{"compound": "HfF4(100) with one added HfF4 unit", "system": "ligand transfer F* + HCl → Cl* + HF, which hands Cl to the added Hf atom (originally bonded to 6 F), 1.52 nm² cell", "method": "r2SCAN+rVV10", "remark": "not checked against measurements", "energy of the most strongly bound state found relative to the separated reactants [eV]": -0.75, "ΔE_r from the lowest-energy bound state found to the separated products [eV]": 1.01}
{"compound": "GaF₃(01-12) at its fivefold site", "system": "ligand transfer F* + AlCl3 → Cl* + AlFCl2, which hands Cl to a top Ga atom (originally bonded to 5 F), in-plane supercell area: 2.01 nm2", "method": "ωB97M-V//r2SCAN+rVV10", "remark": "not checked against measurements", "energy of the most strongly bound state found relative to the separated reactants [eV]": -3.08}
{"compound": "beta-ZrF₄ (-111)", "system": "ligand transfer F* + Ga(CH3)3 → CH3* + GaF(CH3)2, which hands CH3 to a top Zr atom (originally bonded to 6 F), in-plane supercell area: 1.80 nm2", "method": "ωB97M-V//r2SCAN+rVV10", "remark": "not checked against measurements", "energy of the most strongly bound state found relative to the separated reactants [eV]": -0.85, "ΔE_r from the lowest-energy bound state found to the separated products [eV]": 1.97}
{"compound": "ZnF₂(110)", "system": "ligand transfer F* + SiCl2(CH3)2 → Cl* + SiFCl(CH3)2, which hands Cl to a top Zn atom (originally bonded to 5 F), in-plane supercell area: 1.65 nm2", "method": "rev-vdW-DF2//r2SCAN+rVV10", "remark": "not checked against measurements", "energy of the most strongly bound state found relative to the separated reactants [eV]": -1.64, "ΔE_r from the lowest-energy bound state found to the separated products [eV]": 0.92}
{"compound": "amorphous Al₂O₃ film surface carrying 7.2 fluorine atoms per nm²", "system": "ligand transfer F* + SiCl3(CH3) → Cl* + SiFCl2(CH3), which hands Cl to a top Al atom (originally bonded to 2 O and 2 F), in-plane supercell area: 1.11 nm2", "method": "RPBE//r2SCAN+rVV10", "remark": "not checked against measurements; one patch of a glass that a learned potential made; the surface is metastable, as it has a lower form", "energy of the most strongly bound state found relative to the separated reactants [eV]": -0.24, "ΔE_r from the lowest-energy bound state found to the separated products [eV]": 0.09}
{"compound": "InF₃(01-12)", "system": "ligand transfer F* + HI → I* + HF, which hands I to a top In atom (originally bonded to 6 F), in-plane supercell area: 1.17 nm2", "method": "ωB97M-V//r2SCAN+rVV10", "remark": "not checked against measurements", "energy of the most strongly bound state found relative to the separated reactants [eV]": -1.65, "ΔE_r from the lowest-energy bound state found to the separated products [eV]": 1.05}
{"compound": "fluorinated monoclinic ZrO₂(-111) surface at a F coverage of 18.0 nm⁻²", "system": "ligand transfer F* + TiCl4 → Cl* + TiFCl3, which hands Cl to a top Zr atom (originally bonded to 5 F and 3 O; already with 1 Cl in place of as many F), in-plane supercell area: 1.33 nm2", "method": "HSE06-D3(BJ)//r2SCAN+rVV10", "remark": "not checked against measurements; the starting surface has a lower form; the surface is metastable, as it has a lower form", "energy of the most strongly bound state found relative to the separated reactants [eV]": -1.33}
{"compound": "fluorinated monoclinic HfO2(-111), with 18.3 F per nm²", "system": "ligand transfer F* + SnCl4 → Cl* + SnFCl3, which hands Cl to a top Hf atom (originally bonded to 5 F and 3 O), 1.31 nm² cell", "method": "RPBE//r2SCAN+rVV10", "remark": "not checked against measurements; the starting site has a lower form; the surface is metastable, as it has a lower form", "energy of the most strongly bound state found relative to the separated reactants [eV]": 1.14, "ΔE_r from the lowest-energy bound state found to the separated products [eV]": -0.28}
{"compound": "amorphous SiO₂ film surface carrying 4.1 fluorine atoms per nm²", "system": "ligand transfer F* + Al(C2H5)3 → C2H5* + AlF(C2H5)2, which hands C2H5 to a top Si atom (originally bonded to 3 O and 1 F), in-plane supercell area: 1.45 nm2", "method": "HSE06-D3(BJ)//r2SCAN+rVV10", "remark": "not checked against measurements; one patch of a glass that a learned potential made; the surface is metastable, as it has a lower form", "energy of the most strongly bound state found relative to the separated reactants [eV]": -1.85, "ΔE_r from the lowest-energy bound state found to the separated products [eV]": 1.03}
{"compound": "α-AlF₃(01-12) at the pentacoordinated surface site", "system": "ligand transfer F* + SiBr4 → Br* + SiFBr3, which hands Br to a top Al atom (originally bonded to 5 F), in-plane supercell area: 1.92 nm2", "method": "rev-vdW-DF2//r2SCAN+rVV10", "remark": "not checked against measurements", "energy of the most strongly bound state found relative to the separated reactants [eV]": -0.95}
{"compound": "fluorinated β-Ga₂O₃ (010) surface with an F coverage of 11.6 nm⁻²", "system": "ligand transfer F* + Hhfac → hfac* + HF, which hands hfac to a top Ga atom (originally bonded to 3 F and 2 O), in-plane supercell area: 1.37 nm2", "method": "rev-vdW-DF2//r2SCAN+rVV10", "remark": "not checked against measurements; the surface is metastable, as it has a lower form", "energy of the most strongly bound state found relative to the separated reactants [eV]": -1.60, "ΔE_r from the lowest-energy bound state found to the separated products [eV]": 0.82}
{"compound": "amorphous-phase AlOF", "system": "ligand transfer F* + AlCl3 → Cl* + AlFCl2, which hands Cl to a top Al atom (originally bonded to 4 F and 2 O), in-plane supercell area: 1.39 nm2", "method": "ωB97M-V//r2SCAN+rVV10", "remark": "not checked against measurements; one site of one small amorphous model; the starting site has a lower form", "energy of the most strongly bound state found relative to the separated reactants [eV]": -2.32, "ΔE_r from the lowest-energy bound state found to the separated products [eV]": 2.37}
{"compound": "LaF₃(0001)", "system": "ligand transfer F* + BCl3 → Cl* + BFCl2, which hands Cl to a top La atom (originally bonded to 9 F; already with 1 Cl in place of as many F), in-plane supercell area: 1.33 nm2", "method": "HSE06-D3(BJ)//r2SCAN+rVV10", "remark": "not checked against measurements", "energy of the most strongly bound state found relative to the separated reactants [eV]": -2.13}